Computed values

DFT-LDA predicts that HfO$_{2}$ in space group Pca2₁ (No. 29) (pinned to the (011) surface mesh of the polar phase at +1% biaxial strain, own lowest-energy film orientation) (remark: not checked against measurements) has an energy relative to the polar Pca21 film of 0.0 meV per formula unit. DFT-LDA gives polar o-ZrO$_{2}$ with 6.25% of the cations replaced by Y and 1.56% of the O sites left vacant as compensation (coherent with the (001) plane of the polar phase at -3% biaxial strain, in its own most stable orientation, one SQS supercell (Zr$_{30}$Y$_{2}$O$_{63}$)) (remark: not checked against measurements) an energy relative to the polar Pca21 film of -61.2 meV per formula unit. HSE06 on r²SCAN+rVV10 geometries gives Hf$_{0.5}$Zr$_{0.5}$O$_{2}$ with the monoclinic P21/c structure, Ga acceptors on 6.25% of the cation sublattice, O-site vacancies (1.56%) providing charge compensation (coherent with the (001) plane of the polar phase at 0% biaxial strain, in its own most stable orientation, one SQS supercell (Hf$_{15}$Zr$_{15}$Ga$_{2}$O$_{63}$)) (remark: not checked against measurements) an energy relative to the polar Pca21 film of -47.3 meV per formula unit. DFT (r2SCAN) gives Ti-doped polar orthorhombic ZrO$_{2}$ (Pca2₁) with Ti on 6.25% of cation sites (coherent with the (001) plane of the polar phase at -2% biaxial strain, in its own most stable orientation, one SQS supercell (Zr$_{30}$Ti$_{2}$O$_{64}$)) (remark: not checked against measurements) an energy relative to the polar Pca21 film of -14.6 meV per formula unit. DFT-LDA predicts that Hf$_{0.5}$Zr$_{0.5}$O$_{2}$ with the monoclinic P21/c structure, Sc acceptors on 6.25% of the cation sublattice, O-site vacancies (1.56%) providing charge compensation (coherent with the (111) plane of the polar phase at +1% biaxial strain, in its own most stable orientation, one SQS supercell (Hf$_{15}$Zr$_{15}$Sc$_{2}$O$_{63}$)) (remark: not checked against measurements) has an energy relative to the polar Pca21 film of 26.1 meV per formula unit. DFT (r2SCAN) predicts that monoclinic (P21/c) ZrO2 with Ce on 6.25% of the cation sites (clamped to the polar phase's (001) plane at -3% biaxial strain, in its own lowest orientation, one quasi-random Zr30Ce2O64 cell) (remark: not checked against measurements; the monoclinic phase is strongly distorted) has an energy relative to the polar Pca21 film of -28.6 meV per formula unit. DFT (r2SCAN) predicts that tetragonal (P42/nmc) ZrO2 with Sc on 6.25% of the cation sites and compensating vacancies on 1.56% of the O sites (clamped to the polar phase's (111) plane at 0% biaxial strain, in its own lowest orientation, one quasi-random Zr30Sc2O63 cell) (remark: the same calculation in r2SCAN+rVV10 missed its lab check) has an energy relative to the polar Pca21 film of 16.7 meV per formula unit. DFT-LDA predicts that antipolar o-ZrO$_{2}$ (Pbca) with 3.12% Sr cation substitution compensated by 1.56% vacancies on the O sublattice (coherent with the (111) plane of the polar phase at -3% biaxial strain, in its own most stable orientation, one SQS supercell (Zr$_{31}$SrO$_{63}$)) (remark: not checked against measurements) has an energy relative to the polar Pca21 film of -25.0 meV per formula unit. DFT (r2SCAN) predicts that ZrO$_{2}$ with the monoclinic P21/c structure, Mg acceptors on 3.12% of the cation sublattice, O-site vacancies (1.56%) providing charge compensation (coherent with the (001) plane of the polar phase at +1% biaxial strain, in its own most stable orientation, one SQS supercell (Zr$_{31}$MgO$_{63}$)) (remark: not checked against measurements) has an energy relative to the polar Pca21 film of -43.7 meV per formula unit. r²SCAN+rVV10 predicts that polar o-Hf$_{0.5}$Zr$_{0.5}$O$_{2}$ with 6.25% of the cations replaced by Y and 1.56% of the O sites left vacant as compensation (coherent with the (111) plane of the polar phase at +3% biaxial strain, in its own most stable orientation, one SQS supercell (Hf$_{15}$Zr$_{15}$Y$_{2}$O$_{63}$)) (remark: not checked against measurements) has an energy relative to the polar Pca21 film of 0.0 meV per formula unit. DFT (PBEsol) predicts that antipolar Pbca-HfO$_{2}$ with 6.25% of the host cations replaced by silicon (coherent with the (001) plane of the polar phase at -1% biaxial strain, in its own most stable orientation, one SQS supercell (Hf$_{30}$Si$_{2}$O$_{64}$)) (remark: not checked against measurements) has an energy relative to the polar Pca21 film of 10.4 meV per formula unit. DFT (r2SCAN) gives tetragonal (P42/nmc) Hf0.5Zr0.5O2 with Ca on 3.12% of the cation sites and compensating vacancies on 1.56% of the O sites (clamped to the polar phase's (111) plane at 0% biaxial strain, in its own lowest orientation, one quasi-random Zr16Hf15CaO63 cell) (remark: the same calculation in r2SCAN+rVV10 missed its lab check) an energy relative to the polar Pca21 film of 40.2 meV per formula unit. HSE06 on r²SCAN+rVV10 geometries predicts that Ce-doped polar orthorhombic Hf$_{0.5}$Zr$_{0.5}$O$_{2}$ (Pca2₁) with Ce on 6.25% of cation sites (coherent with the (111) plane of the polar phase at -2% biaxial strain, in its own most stable orientation, one SQS supercell (Hf$_{15}$Zr$_{15}$Ce$_{2}$O$_{64}$)) (remark: not checked against measurements) has an energy relative to the polar Pca21 film of -0.3 meV per formula unit. HSE06 on r²SCAN+rVV10 geometries predicts that antipolar o-HfO$_{2}$ (Pbca) with 6.25% Sc cation substitution compensated by 1.56% vacancies on the O sublattice (coherent with the (001) plane of the polar phase at -3% biaxial strain, in its own most stable orientation, one SQS supercell (Hf$_{30}$Sc$_{2}$O$_{63}$)) (remark: not checked against measurements) has an energy relative to the polar Pca21 film of -94.3 meV per formula unit. DFT (r2SCAN) gives polar o-Hf$_{0.5}$Zr$_{0.5}$O$_{2}$ with 6.25% of the cations replaced by La and 1.56% of the O sites left vacant as compensation (coherent with the (001) plane of the polar phase at -2% biaxial strain, in its own most stable orientation, one SQS supercell (Hf$_{15}$Zr$_{15}$La$_{2}$O$_{63}$)) (remark: not checked against measurements) an energy relative to the polar Pca21 film of -21.7 meV per formula unit. HSE06 on r²SCAN+rVV10 geometries gives antipolar Pbca-Hf$_{0.5}$Zr$_{0.5}$O$_{2}$ with 6.25% of the host cations replaced by germanium (coherent with the (001) plane of the polar phase at +2% biaxial strain, in its own most stable orientation, one SQS supercell (Hf$_{15}$Zr$_{15}$Ge$_{2}$O$_{64}$)) (remark: not checked against measurements) an energy relative to the polar Pca21 film of 47.7 meV per formula unit. r²SCAN+rVV10 predicts that antipolar Pbca-ZrO$_{2}$ with 6.25% of the host cations replaced by germanium (coherent with the (111) plane of the polar phase at +1% biaxial strain, in its own most stable orientation, one SQS supercell (Zr$_{30}$Ge$_{2}$O$_{64}$)) (remark: not checked against measurements) has an energy relative to the polar Pca21 film of 31.5 meV per formula unit. r²SCAN+rVV10 gives monoclinic (P21/c) ZrO2 (clamped to the polar phase's (001) plane at -2% biaxial strain, in its own lowest orientation) (remark: not checked against measurements) an energy relative to the polar Pca21 film of -26.5 meV per formula unit. DFT (PBEsol) gives ZrO$_{2}$ with the monoclinic P21/c structure, Ba acceptors on 3.12% of the cation sublattice, O-site vacancies (1.56%) providing charge compensation (coherent with the (001) plane of the polar phase at -3% biaxial strain, in its own most stable orientation, one SQS supercell (Zr$_{31}$BaO$_{63}$)) (remark: not checked against measurements) an energy relative to the polar Pca21 film of -26.5 meV per formula unit. HSE06 on r²SCAN+rVV10 geometries predicts that polar orthorhombic (Pca21) ZrO2 with Ca on 3.12% of the cation sites and compensating vacancies on 1.56% of the O sites (clamped to the polar phase's (001) plane at -2% biaxial strain, in its own lowest orientation, one quasi-random Zr31CaO63 cell) (remark: not checked against measurements) has an energy relative to the polar Pca21 film of -21.6 meV per formula unit. r²SCAN+rVV10 predicts that tetragonal (P42/nmc) HfO2 with Ba on 3.12% of the cation sites and compensating vacancies on 1.56% of the O sites (clamped to the polar phase's (111) plane at +1% biaxial strain, in its own lowest orientation, one quasi-random Hf31BaO63 cell) (remark: this method missed its lab check; the tetragonal cell is distorted, and is tetragonal only on average) has an energy relative to the polar Pca21 film of 47.6 meV per formula unit. DFT (PBEsol) gives HfO$_{2}$ in the tetragonal P42/nmc structure with Mg replacing 3.12% of the cations, charge-balanced by vacancies on 1.56% of the O sites (coherent with the (111) plane of the polar phase at 0% biaxial strain, in its own most stable orientation, one SQS supercell (Hf$_{31}$MgO$_{63}$)) (remark: the same calculation in r2SCAN+rVV10 missed its lab check; the tetragonal cell is distorted, and is tetragonal only on average) an energy relative to the polar Pca21 film of 46.2 meV per formula unit. DFT (PBEsol) predicts that monoclinic (P21/c) HfO2 with Sr on 3.12% of the cation sites and compensating vacancies on 1.56% of the O sites (clamped to the polar phase's (111) plane at -1% biaxial strain, in its own lowest orientation, one quasi-random Hf31SrO63 cell) (remark: not checked against measurements; the monoclinic phase is strongly distorted) has an energy relative to the polar Pca21 film of 28.7 meV per formula unit. DFT-LDA gives HfO$_{2}$ with the monoclinic P21/c structure, Al acceptors on 6.25% of the cation sublattice, O-site vacancies (1.56%) providing charge compensation (coherent with the (001) plane of the polar phase at -3% biaxial strain, in its own most stable orientation, one SQS supercell (Hf$_{30}$Al$_{2}$O$_{63}$)) (remark: not checked against measurements) an energy relative to the polar Pca21 film of -38.3 meV per formula unit.